As measured, GaSe (phase not stated) has a band gap of 2.03 eV.
Q: What does DD-RSH-CAM give for gamma′-GaSe (space group R-3m)?
A: The calculated band gap is 2.08 eV.